Computed values

RPBE gives the Sc-doped Σ7 (321)[-111] symmetric tilt grain boundary of bcc Mo (1.08 solute atoms per nm²) (remark: the same calculation in r2SCAN missed its lab check) a minimum segregation energy over all sites, relative to the most stable bulk Mo site (negative if bound) of -0.73 eV. DD-r2SCAN predicts that the point defect Sc_Al in corundum (aluminum oxide) (net spin 1 μB at charge +1 and 0 μB at charge 0) has a (+/0) level relative to the valence band maximum of 1.14 eV and a (+/0) level's depth below the conduction band minimum of 9.01 eV. rev-vdW-DF2 gives the band of the umbrella of CH3 bonded to Si (5 modes per cell) at the reacting site after the step O-H* + SiMe3(NMe2) → O-SiMe3* + HNMe2 on trimethylsilylated α-cristobalite SiO2(101) (2.4 OSiMe3/nm², 2.4 OH/nm²) (1.6 nm² cell) (remark: such values missed their lab check in r2SCAN+rVV10; one of several forms of this termination; the product may have lower forms) a harmonic band position averaged over modes with intensities as weights of 1235 1/cm. hybrid DFT (HSE06) gives the point defect P_Sb in cubic Al4Sb3As in P-43m (an ordered alloy, with the pure elements as reservoirs) (remark: not checked against measurements) a defect formation energy at mid-gap of -0.66 eV, a stable charge state q at midgap E_F of 0.00 e and a formation energy at the VBM for charge state 0 of -0.66 eV. r2SCAN+rVV10//rev-vdW-DF2 gives the reaction Ru(cymene)(chd)(g) → Ru(s) + cymene(g) + C6H6(g) + H2(g) (chd: 1,3-cyclohexadiene, cymene: p-cymene) (remark: this method missed its lab check, putting depositions too far uphill) a reaction energy (electronic) of -0.75 eV, a reaction Gibbs energy at 200 °C with all gaseous species at partial pressures of 1 bar of -2.47 eV, a reaction Gibbs energy at 300 °C with all gaseous species at partial pressures of 1 bar of -2.78 eV and a reaction Gibbs energy at 400 °C with all gaseous species at partial pressures of 1 bar of -3.09 eV. rev-vdW-DF2 predicts that the reaction Pt(CH3)2(Cp)* → Pt(CH3)(Cp)* + CH3* on Pt(111) (remark: this method missed its lab check; an adsorbate's ring lies on the surface, and has nearly left its metal) has a transition-state energy relative to the adsorbed reactant of 0.58 eV. TASK predicts that a complex of one oxygen vacancy and 2 hydrogen atoms near the interface of SiO2 on the polar surfaces of Al0.25Ga0.75N (1.0 Å into the amorphous SiO2 from interface 1, the metal face, (0001), of Al0.25Ga0.75N against SiO2) (remark: one site in one model; shallow levels aren't counted; the passivant doesn't stay bonded at the defect; includes a wider rearrangement of the stack) has a q(E_F = E_VBM), Al0.25Ga0.75N of 4 e and a most stable defect charge when the Fermi energy is at the bottom of the Al0.25Ga0.75N conduction band of 0.00 e. HSE06 on r2SCAN geometries gives an In atom (bonded to 6 O; 3.82 Å from the defect) at an O vacancy (charge 0; the missing O was bonded to 2 In and 1 Zn; nearest metals In at 1.5 Å, In at 1.9 Å, Zn at 2.1 Å, Zn at 3.6 Å and In at 3.6 Å) in amorphous In-Zn oxide (In:Zn = 2:1) (remark: such values missed their lab check, which had only other elements; a learned potential made the glass; includes a lasting rearrangement of the glass) a ¹¹⁵In NMR quadrupolar coupling parameter C_Q of -280 MHz. r2SCAN on r2SCAN+rVV10 geometries gives a surface O atom (bonded to H and Hf, and to Ga of the adsorbate; level with the adsorbate-free surface's top heavy atom) beside the adsorbed product of the step O-H* + GaMe3 → O-GaMe2* + CH4 on hydroxylated monoclinic HfO2(-111), with 2.3 terminal OH, 2.3 bridging OH and 2.3 H2O per nm² (coverage 0.76 per nm²) (remark: the product may have lower forms) a Q_Bader of O (ground state) of -1.32 e and a final-state Bader charge of O, including the core-hole charge of -0.84 e. r2SCAN+rVV10 gives the point defect Na_i in orthorhombic antimony triselenide a nearest-neighbor Na-Se distance (charge state +1) of 2.88 Å. r2SCAN+rVV10 gives the etch step *ZrBr + HBr(g) → *ZrBr-Br + H (on 1 O), where Br is shared with Zr (HBr splitting its H-Br bond; once the site has reacted with 1 HBr) on monoclinic ZrO2 (001) surface without adsorbates (1.07 nm² cell) (remark: the saddle may be that of another motion; the surface is metastable, as it has a lower form) a Δμ_z per cell (TS − initial surface, z pointing out of the surface) of 0.08 e Å. rev-vdW-DF2 predicts that CHC(O)CC(CH)O adsorbed on Ir(100) has a q_Bader(ads) of -0.73 e, an adsorption-induced work function change at a coverage of one adsorbate per 1.19 nm² of 0.60 eV and a highest unscaled harmonic adsorbate frequency ω_max of 2994 1/cm. r2SCAN+rVV10 gives the ligand transfer F* + AlCl(CH3)2 → Cl* + AlF(CH3)2, which hands Cl to a top Mg atom (originally bonded to 5 F) on MgF2(110) surface (1.58 nm² cell) (remark: not checked against measurements) an energy of the deepest minimum found relative to the separated reactants of -2.16 eV. PBEsol on HSE06 geometries gives the Cr_i-Sn_Si complex in silicon (Si) (charge +1, spin 5/2, about C2v symmetry, nucleus: Si with 4 Si at 2.33 to 2.42 Å and 1 Cr at 2.48 Å, 2.48 Å from the atom with the most spin, mean of 2 alike) (remark: the isotropic part lacks core polarization) a Fermi-contact hyperfine coupling a for silicon-29 of 4.05 MHz and an anisotropic ²⁹Si hyperfine constant b (A∥ = a + 2b) of 1.08 MHz. r2SCAN ΔSCF gives the Y_Zr-Al_Zr complex in HZO (HfZrO4) in Pc (polar orthorhombic phase, Hf and Zr in alternate (001) planes, charge 0, atom: O with 1 O at 1.50 Å, 1 Al at 1.88 Å and 1 Hf at 2.31 Å, 1.9 Å from the defect) (remark: such values missed their lab check; less sure, as charge may have moved towards the hole) an O 1s BE shift referenced to the same crystallographic site in the pristine host of 2.82 eV, an O 1s core-level shift with respect to the site-averaged pristine bulk value of 2.60 eV and a core-hole screening component of the oxygen 1s XPS chemical shift vs. the same crystallographic site in the defect-free crystal of 0.26 eV. rev-vdW-DF2//r2SCAN+rVV10 gives the ligand transfer O* + MoF6 → O-MoF5* + F*, which hands F to a top Ti atom (originally bonded to 5 O) on clean rutile TiO2(110) surface (1.15 nm² cell) (remark: not checked against measurements; a barrierless path may exist; its electronic state is in doubt; sensitive to the slab's thickness) an intrinsic activation energy (relative to the adsorbed reactant) of 0.47 eV and an overall energy barrier (largest energy rise from any state to any later state) of 0.47 eV. LDA on r2SCAN+rVV10 geometries gives a metal–ferroelectric–metal stack (P4mm PbTiO3 (001) film, CoAl (001) electrodes with Co termination, short-circuited) (16 cation planes thick, ending in TiO2 below and PbO above, CsCl-type CoAl strained to fit the film, abrupt single-domain model, polarized toward the top interface) (remark: not checked against measurements; carriers spilled into the film in r2SCAN+rVV10, so barriers and fields reflect a pinned band edge, not the interface) a through-thickness electric field in the film (positive along P, negative against it) of -2.7 MV/cm. r2SCAN+rVV10 predicts that substitutional P on the Cl site in freestanding BiOCl monolayer (remark: the same atoms are lower as another defect; not checked against measurements) has a formation energy when neutral (from black P and Cl2 gas) of 4.98 eV. r2SCAN+rVV10//rev-vdW-DF2 predicts that H on hfac-precovered Rh(211) (2.2 hfac nm⁻²) (1.78 nm² cell, hfac: hexafluoroacetylacetonate) (remark: the same calculation in rev-vdW-DF2 missed its lab check on clean surfaces; the layer rearranges into a lower form than its reference; the search may have missed a lower arrangement of the layer; the slab's lower magnetic state isn't used) has an energy of formation from H2(g) of -0.55 eV. PBE0-D3(BJ)//ωB97X-D3(BJ) predicts that the gas-phase dissociative ionization e⁻ + Mg(NHMe)(NEtMe) → Mg(NHMe)⁺ + NEtMe + 2 e⁻ (remark: not checked against measurements) has a 0 K thermochemical limit for the reaction of 9.85 eV. rev-vdW-DF2 gives the reaction Ta(NH3)Cp(CO)* → Ta(NH2)Cp(CO)* + H* on N-terminated ε-TaN(10-11) (remark: the barrier may be too low, as DFT didn't follow the whole path) a total net Bader charge of the adsorbed species in the TS geometry of -1.28 e and a zero-point energy correction to the forward activation energy of -0.20 eV. r2SCAN ΔSCF on r2SCAN+rVV10 geometries predicts that a surface O atom (bonded to 2 In, and to N of the adsorbate; 0.1 Å below the adsorbate-free surface's top heavy atom) beside reacted NF3 (split into NO (with O from the slab, on O) and 3 × F (on In)) on uncovered (111) face of In2O3 in its bixbyite form (coverage 0.56 per nm²) (remark: its lab check passed, but had no case like this; other products may be lower) has a ΔBE_initial(O 1s) vs. substrate peak of 1.95 eV. HSE06 on r2SCAN geometries predicts that a Zn atom (bonded to 4 O; to 5 O without the defect; 2.35 Å from the defect) at an O vacancy with one H 4.3 Å away (charge -1; as H on metal; the missing O was bonded to 2 In and 2 Zn; the metals nearest to the vacant site are In at 1.7 Å, Zn at 1.9 Å, Zn at 2.0 Å, Zn at 2.6 Å and Zn at 3.3 Å) in amorphous phase of In-Ga-Zn-O with 1:1:2 cation stoichiometry (remark: such values missed their lab check; a learned potential made the glass; it may ionize in a larger cell; metals trap two of the electrons, and in HSE06 such forms are almost never as stable as charge +1; includes a lasting rearrangement of the glass) has a ⁶⁷Zn quadrupole coupling C_Q (eQV_zz/h) of 31.1 MHz. B3LYP-D4/C-PCM predicts that the Si(OH)2F-NHSiH3 cluster (model of silicon nitride) at the second transition state of aqueous Si-N cleavage by H3PO4 with H3O⁺ (3 further explicit waters, etchant at 1 mol/L, its parts already together, associative path; at this point: Si-N breaks and 2 H transfers) has a distance between the central Si and the leaving N of 2.506 Å and a modulus of the imaginary frequency ω_i of 141 1/cm. r2SCAN+rVV10 gives a wurtzite Al0.67Sc0.33N(0001) film sandwiched between two Pt(111) electrodes under short-circuit boundary conditions (8 cation planes thick, ordered alloy with zigzag chains of the rarer cation, fcc Pt strained to fit the film, abrupt single-domain model, polarized from bottom to top, with one added N atom in the layer of cation plane 2 from the bottom, one per 55 Å², neutral cell, planes counted from the interface that the polarization points away from) (remark: not checked against measurements) a mean QTAIM charge of the cations in cation plane 1 of 2.23 e, a mean QTAIM charge of the cations in cation plane 2 of 2.22 e, a mean QTAIM charge of the cations in cation plane 3 of 2.23 e, a mean QTAIM charge of the cations in cation plane 4 of 2.23 e, a mean QTAIM charge of the cations in cation plane 5 of 2.23 e and a mean QTAIM charge of the cations in cation plane 6 of 2.23 e. r2SCAN+rVV10 predicts that a single Cu adatom on Ag(111) under 3% of biaxial tension (remark: this method missed its lab check on metal adatoms) has an adsorption energy relative to the free atom (negative = bound) of -2.775 eV. hybrid DFT (HSE06) gives B on Ga's site next to interstitial Be in wurtzite GaN in P63mc (charge +1, spin 1/2, about Cs symmetry, nucleus: N with 1 B at 1.64 Å, 1 Be at 1.80 Å and 3 Ga at 2.04 to 2.11 Å, 1.64 Å from the atom with the most spin, mean of 2 alike) (remark: this charge is never the stable one) a smallest-magnitude principal value of the ¹⁴N hyperfine tensor of 13.3 MHz, an intermediate-magnitude principal value of the ¹⁴N hyperfine tensor of 13.6 MHz, an A(¹⁴N) principal value (largest in magnitude) of 22.2 MHz and a core-polarization contribution to the ¹⁴N isotropic hyperfine coupling constant of -1.92 MHz. transition-state theory on RPBE with PBEsol's prefactor predicts that a single Ge adatom on Zr(0001) (remark: the same calculation in r2SCAN+rVV10 missed its lab check on barriers; the program warned about an electronic state; the slab's magnetism may be an artefact) has a hopping rate per path in the easiest direction at 25 °C of 7.7e+10 s⁻¹ and a hopping rate per path in the easiest direction at 100 °C of 1.6e+11 s⁻¹. DFT (r2SCAN) predicts that an O atom (bonded to 2 Ga; 3.75 Å from the defect) at an O vacancy (charge 0; the missing O was bonded to 2 Ga and 1 Zn; nearest metals Ga at 1.4 Å, Ga at 1.7 Å, Zn at 2.3 Å, Ga at 3.1 Å and Ga at 3.1 Å) in amorphous Ga-Zn oxide (Ga:Zn = 2:1) (remark: such values missed their lab check; a learned potential made the glass) has a ¹⁷O C_Q of -5.58 MHz and an electric field gradient asymmetry parameter of 0.67. HSE06 on r2SCAN geometries gives a Zn atom (bonded to 4 O; 2.48 Å from the defect) at interstitial H (charge -1; as H on metal; nearest metals Zn at 1.6 Å, Zn at 1.7 Å, Ga at 2.5 Å, Zn at 2.5 Å and Ga at 3.0 Å) in amorphous In-Ga-Zn oxide (In:Ga:Zn = 2:1:3) (remark: such values missed their lab check; a learned potential made the glass; usually not the lowest form at this charge) a ⁶⁷Zn quadrupole coupling C_Q (eQV_zz/h) of 27.0 MHz. DFT (r2SCAN) gives an In atom (bonded to 6 O; 2.63 Å from the defect) at interstitial H (charge +1; as a hydroxyl; nearest metals In at 2.5 Å, Ga at 2.6 Å, In at 2.6 Å, Ga at 2.8 Å and In at 2.8 Å) in a-In-Ga-O (cation ratio In:Ga = 2:1) (remark: not checked against measurements; a learned potential made the glass; without the cell's charged background, about 0.2 eV higher per unit of positive charge; with the core hole its sign may differ) an initial-state In 1s core-level binding energy shift relative to the In average in the defect-free film of -0.23 eV and an In 1s BE shift (initial state only, same atom, defective minus pristine) of 0.05 eV. HSE06 on r2SCAN geometries predicts that an O atom (bonded to 1 In, 1 Ga and 1 Zn; 3.85 Å from the defect) at an O vacancy (charge +2; the missing O was bonded to 2 In and 1 Ga; nearest metals In at 2.3 Å, Ga at 2.6 Å, In at 2.8 Å, Zn at 3.0 Å and In at 3.8 Å) in amorphous phase of In-Ga-Zn-O with 4:1:1 cation stoichiometry (remark: such values missed their lab check; a learned potential made the glass) has a ¹⁷O C_Q of 5.78 MHz.